Calculated properties

crystal, space group, system, method, remark, workfunction [eV]
ZrTiCu, -, "(110) slab, around 9 Å in thickness", v2-sregTM, -, 4.0
Sc4Rh2AuCu(10-10) slab, R-3m, 6.6 Å thick film, DFT-PBEsol, -, 3.5
CuAl2-type FeGe2(1 0 0) slab, -, 5.8 Å thick film, DFT-HSE06, -, 4.2
PtSeTe, P-3m1, "atomically thin sheet, 2-layer", vdW-DF-C09, -, 5.1
Ti2NbAl3(10-10) slab, P-3m1, 7.8 Å thick film, DFT-r2SCAN, -, 4.1
MgGeO3, -, "(110) film, about 8 Å thick, with Se for the outermost O", PBEsol+D3, doubtful, 4.8
YZnGa3, -, "(100) slab, thickness ~8 Å, In replacing the outermost Ga atoms", HSEsol, -, 4.1
Ir2CoAl, -, "(11-20) slab, thickness ~8 Å, Ag replacing the outermost Al atoms", DFT-r2SCAN, doubtful, 4.7
Mg2Pd3Sb(11-20) slab, P-3m1, 6.8 Å thick film, DFT-PBEsol, -, 4.4
Mn3Fe2Co, -, "(010) slab, ~8 Å thick, indexed on the ordered crystal's axes", DFT-r2SCAN, doubtful, 4.7
Ti4CP2N, P-3m1, "(11-20) surface, 7.8 Å film", DFT-r2SCAN, -, 4.1
Sc4Co2Au(0001) slab, R-3m, 14.2 Å thick film, MS-B86bl, -, 2.6
CaAuGa, -, "(100) slab, ~8 Å thick, indexed on the ordered crystal's axes", rev-vdW-DF2, -, 3.0
Ba3Pd2Ga2(1 0 0) slab, Immm, 10.9 Å thick film, r²SCAN+SOC, -, 2.5
CaCu4Zn4, -, "(101) slab, ~11 Å thick, indexed on the ordered crystal's axes", v2-sregTM, -, 4.2
Pd3Se(1 0 0) slab, Cmcm, 11.5 Å thick film, TM, -, 4.2
ordered Mg0.75Zn0.25Au(1 1 0) slab, P4/mmm, 6.9 Å thick film, rev-vdW-DF2, -, 4.5
Fe4Pt4Ni, I4/mmm, "(100) surface, 8.1 Å film", DFT-PBEsol, -, 4.9
GdLa2O3, -, "(10-10) slab, ≈9-Å-thick layer with the outermost La substituted by Y, indices in the ordered crystal's lattice basis", DFT-PBEsol, -, 3.4
Y2NiIn(1 1 0) slab, P4/mmm, 4.8 Å thick film, DFT (LDA), -, 3.4
CuZn3Ga(1 0 0) slab, Cmcm, 4.3 Å thick film, DFT-HSE06, -, 4.5
MgMo4Ir5(1 1 0) slab, P4/mmm, 7.8 Å thick film, DFT-r2SCAN, -, 4.7
BaPt4Al4, -, "(101) slab, ≈8-Å-thick layer with the outermost Al substituted by Ga, indices in the ordered crystal's lattice basis", DFT-PBEsol, -, 4.3
MgYPdAu, -, "(110) film, about 12 Å thick, with Ag for the outermost Au", DFT-PBEsol, -, 3.5
BaMgAg(1 0 0) slab, I4/mmm, 9.4 Å thick film, DFT (LDA), doubtful, 2.9
FeRhCo2, I-4m2, "(100) surface, 5.4 Å film", DFT-r2SCAN, -, 4.5
CaPdCuGa2, I-4m2, "(100) surface, 8.5 Å film", DFT (LDA), -, 4.0
YScSb2, Pmmn, "(010) surface, 12.0 Å film", DFT-HSE06, -, 4.1
NiAu2Sn4, C2/m, "(001) surface, 17.3 Å film", N12, -, 4.1
Ba2Rh(1 1 0) slab, P42/mnm, 10.1 Å thick film, DFT-PBEsol, -, 2.1
ordered Sr0.5Ca0.5Sn3(10-11) slab, R-3m, 11.5 Å thick film, N12, -, 3.0
BaMgPdAl(11-20) slab, R3m, 6.7 Å thick film, HSE12s, -, 2.9